At the r²SCAN level, a neutral oxygen vacancy (V_O) in ruthenium bismuth oxide (Ru2BiO6) (P-31m) (27 atoms per supercell, pure elements as reference) shows a formation enthalpy of 2.74 eV.

According to PET-OMAD-S (machine-learned potential), a neutral silver vacancy (V_Ag) in Sc-Ru-Ag compound Sc4RuAg (P4/mmm) (24 atoms per supercell, pure elements as reference) has a formation enthalpy of 1.44 eV.

According to HSE, a neutral O vacancy in Ir2InO6 (P-31m) (27-atom cell, from the pure elements) (remark: doubtful: it includes the strain energy of another functional's geometry) has a formation enthalpy of 3.32 eV.

At the vdW-DF2 level, neutral interstitial sulfur (S_i) in SSc6Se5 (C2/m) (36 atoms per supercell, pure elements as reference) (remark: doubtful: it includes the strain energy of another functional's geometry) shows a formation enthalpy of 2.57 eV.

At the r2SCAN+D3(BJ)-ATM level, a neutral nitrogen vacancy (V_N) (next to 3 Sc and 3 Y) in yttrium scandium indium nitride (Y2Sc5InN8) (C2/m) (32 atoms per supercell, pure elements as reference) shows a formation enthalpy of 4.24 eV.

At the DFT-LDA level, a neutral S vacancy (5-fold site) in CsPS3 (Immm) (40-atom cell, from the pure elements) (remark: doubtful: it includes the strain energy of another functional's geometry) shows a formation enthalpy of 1.12 eV.

According to SevenNet-l3i5+D3(BJ) (machine-learned potential), a neutral Hf vacancy (site 3 of 4) in Hf4TiS4Se6 (P3m1) (45-atom cell, from the pure elements) has a formation enthalpy of 7.30 eV.

At the PET-MAD-S 1.6 (machine-learned potential) level, neutral hydrogen at an interstitial site (H_i) in potassium hexachloroniobate(IV) (P-3m1) (27 atoms per supercell, pure elements as reference) (remark: doubtful: it includes the strain energy of another functional's geometry) shows a formation enthalpy of 0.62 eV.

At the r2SCAN+D3(BJ)-ATM+SOC level, neutral hydrogen at an interstitial site (H_i) in hafnium zirconium titanium nitride (HfZrTi3N5) (R3m) (40 atoms per supercell, pure elements as reference) (remark: doubtful: it includes the strain energy of another functional's geometry) shows a formation enthalpy of 1.60 eV.

At the r²SCAN level, a neutral antimony vacancy (V_Sb) (site 2 of 6) in indium gallium antimonide (InGaSb2) (Pm) (24 atoms per supercell, pure elements as reference) shows a formation enthalpy of 2.37 eV.

At the HSE level, a neutral boron antisite on the ruthenium site (B_Ru) in lanthanum ruthenium cobalt boride (LaRuCoB2) (I-4m2) (25 atoms per supercell, pure elements as reference) (remark: doubtful: it includes the strain energy of another functional's geometry) shows a formation enthalpy of 3.30 eV.

According to DFT-LDA, a neutral germanium vacancy (V_Ge) in copper germanide (Cu7Ge) (Fm-3m) (in the germanium-rich limit, using a cell of 32 atoms) (remark: doubtful: it includes the strain energy of another functional's geometry) has a formation enthalpy of 1.77 eV.